Experiment gives Co (phase not stated) an ordered moment of 1.71 μB (for Co, spin moment, 3d plus 4s, neutron diffraction). According to PBE, cobalt metal (Co) (space group I4/mmm, tetragonal) has a density of states within about 0.2 eV of the Fermi level of 1.244 states/eV per atom, a mean Fermi velocity of 3.614 10⁵ m/s, a spin polarisation near the Fermi level of -76.85 % and a largest spin moment on one atom of 1.778 μB.

At the PBE+rVV10L level, TaVCN (space group Pmm2, orthorhombic) (+1.5% uniaxial strain along [100]) shows a density of states within about 0.2 eV of the Fermi level of 0.675 states/eV per atom.

According to LDA, PtPdSi (space group P3m1, trigonal) has a density of states within about 0.2 eV of the Fermi level of 0.286 states/eV per atom.

According to r²SCAN+D3(BJ)-ATM, HfPt2Te6 (space group C2/m) has a density of states within about 0.2 eV of the Fermi level of 0.231 states/eV per atom.

According to revPBE, AuGaSe2 (space group P3m1, trigonal) has a density of states within about 0.2 eV of the Fermi level of 0.257 states/eV per atom and a mean Fermi velocity of 3.619 10⁵ m/s.

At the PBEsol level, ordered Sn0.25Ge0.75 (space group P3m1, trigonal) (+1.6% biaxial strain in the (0001) plane, other dimensions held) shows a density of states within about 0.2 eV of the Fermi level of 0.089 states/eV per atom, an energy relative to the unstrained cell of 5.589 meV/atom and a mean in-plane stress, positive in tension of 2.211 GPa.

According to PBEsol, Ni6Ge2P (space group P-62m, hexagonal) (at 4 GPa) has a density of states within about 0.2 eV of the Fermi level of 0.220 states/eV per atom.

According to PBE, L10 AuCu (space group P4/mmm) has a density of states within about 0.2 eV of the Fermi level of 0.313 states/eV per atom, a Drude plasma energy (mean over directions) of 8.248 eV, a Drude plasma energy (in the basal plane) of 8.303 eV, a Drude plasma energy (along c) of 8.137 eV, a resistivity times mean free path, ρλ (mean over directions) of 8.335 10⁻¹⁶ Ω m² and a resistivity times mean free path, ρλ (in the basal plane) of 7.982 10⁻¹⁶ Ω m².